Calculations on the N interstitial (N$_{i}$) in cubic TaC (tantalum carbide) in No. 225 (P_NH$_{3}$ = P_H$_{2}$ = 1 bar, solid solution only, compounds not considered) with r²SCAN (remark: not checked against measurements) yield a log10 of the solubility in N atoms per host atom (100 °C) of -60.5, a log10 of the solubility in N atoms per host atom (400 °C) of -32.9 and a log10 of the solubility in N atoms per host atom (800 °C) of -19.9.
With r²SCAN+rVV10, we obtain for the etch step *NbCl4 + *Cl → NbCl5(g) (the Nb is an adatom, and takes Cl from the terrace) on Nb(110) with 3.3×10¹⁴ cm⁻² Cl adsorbed on the terrace (1.23 nm² supercell) (remark: not checked against measurements) a reaction energy (to the separated products) of 7.47 eV.
With r²SCAN on r²SCAN+rVV10 geometries, we obtain for an O atom (in C9H9O3Ru; bonded to C, and to Ru of the surface; one of 2 alike) of the adsorbed product of the step Ru(dmbd)(CO)3 → C9H9O3Ru* + H* (Ru(dmbd)(CO)3 dissociates at a C-H bond of one of the diene's methyls; dmbd = 2,3-dimethylbutadiene) on Ru(0001)-(2×2) with 0.25 ML of O in hcp sites (at a coverage of 0.99/nm²) (remark: the product may have lower forms) a Bader charge of O (ground state) of -1.11 e, a Bader charge of O (with the core hole, counting its charge) of -0.74 e, an adsorbate's gain of Bader electrons with the core hole (which overstates the charge transfer) of 0.85 and a range of the initial-state O 1s shifts over the like atoms (highest less lowest) of 0.30 eV.
Calculations on D022 Al3Hf(112) roughened by a half-monolayer strip of its own atoms between two straight steps (inter-step distance around 11.1 Å, slab cross-section 116 Å²) with PBEsol + Boltzmann transport (remark: the same calculation in r2SCAN missed its lab check on pure metals) yield a diffuseness 1 - p of electron scattering (share of drift momentum lost, 0 if specular) of 0.665, an added resistivity times thickness per surface of a thick film (averaged over current directions) of 17.59 μΩ cm nm, an added resistivity times thickness per surface of a thick film (current along [11-1], parallel to the steps) of 18.12 μΩ cm nm and an added resistivity times thickness per surface of a thick film (current along [1-10], across the steps) of 17.02 μΩ cm nm.
Calculations on the etch step (*Si)(*SiH)2SiH + HCl(g) → (*Si)(*SiH)SiHCl + *SiH2 (HCl breaking the Si-Si chain bond) on H-terminated Si(110) (one H per surface Si atom) (cell area 1.25 nm²) with r²SCAN+rVV10 yield a length of the new Si-Cl bond in the product of 2.09 Å and a length of the new Si-H bond in the product of 1.49 Å.
With ωB97X-D3(BJ), we obtain for gaseous WF(OH)⁻ (quartet, anion of: fluoro(hydroxo)tungsten) a Hirshfeld charge on the W atom of -0.31 e, a Hirshfeld charge on the F atom of -0.36 e, a Hirshfeld charge on the hydroxo ligand of -0.33 e, a Hirshfeld spin population on the W atom of 2.87, a Hirshfeld spin population on the F atom of 0.06 and a Hirshfeld spin population on the hydroxo ligand of 0.06.
Calculations on W incorporated on the Al sublattice (WAl) in sapphire (alumina) (neutral defect with 3 unpaired electrons, concentration 1 × 10²⁰ cm⁻³) with PBEsol (partly with r²SCAN force constants) + T-matrix and Boltzmann transport (remark: the same calculation in r2SCAN missed its lab check; leaves out scattering by the defect's spin or reorientation) yield a mean phonon-defect scattering rate from the mass change alone (2 THz) of 5.0 ns⁻¹, a mean phonon-defect scattering rate from the mass change alone (3 THz) of 90 ns⁻¹, a mean phonon-defect scattering rate from the mass change alone (4 THz) of 510 ns⁻¹, a mean phonon-defect scattering rate from the mass change alone (6 THz) of 76 ns⁻¹, a mean phonon-defect scattering rate from the mass change alone (8 THz) of 66 ns⁻¹ and a mean phonon-defect scattering rate from the mass change alone (12 THz) of 39 ns⁻¹.
Calculations on cation-codoped polar orthorhombic ZrO$_{2}$ containing Y (6.25% of cation sites) and Nb (6.25% of cation sites) (biaxially strained (-2%) (001) film, single Zr$_{28}$Y$_{2}$Nb$_{2}$O$_{64}$ SQS, coherent polarization reversal by exchange of the polar and nonpolar spacer layers) with r²SCAN+rVV10 yield a volume per cation site (at the transition state) of 33.16 Å³ and a calculated band gap (at the transition state) of 3.58 eV.
Calculations on TiO$_{2}$:Zr (rutile, 1 Zr_Ti in 8 f.u.) (space group C2/m, zero stress) with r²SCAN+rVV10 (remark: not checked against measurements) yield an effective coordination number of Zr of 6, a largest displacement of Zr from its ideal site of 0.00 Å and a largest displacement of O from its ideal site of 0.13 Å.
Calculations on copper segregated at the Ru(0001)∥Ta-terminated WC-type TaN(0001) coincidence interface (solute at the most compressed of the Ru sites, 1.01 nm² of interface per solute, matching 16:13 surface unit cells, rotated 13.9°, TaN at 2.2% and 2.2% strain) with r²SCAN (remark: not checked against measurements; an idealized interface, with no sites tried inside the TaN) yield a segregation energy from a substitutional site in bulk Ru (negative if bound) of -0.20 eV.
With scalar-relativistic Hartree-Fock, we obtain for an isolated Zn⁰–Zr⁰ atom pair (pair energy minus the sum of the isolated-atom energies, lowest state found) (remark: not checked against measurements) an interaction energy (2.2 Å apart) of 1.734 eV, an interaction energy (2.4 Å apart) of 0.778 eV and an interaction energy (2.6 Å apart) of 0.317 eV.
Calculations on wz-GaN with a cation-site La concentration of 16.7% ((0001) thin film under +3% biaxial strain, one quasirandom Ga$_{40}$La$_{8}$N$_{48}$ supercell) with r²SCAN+rVV10 (remark: not checked against measurements) yield a static permittivity perpendicular to c (at fixed strain) of 13.87 and a static permittivity along c (at fixed strain) of 14.84.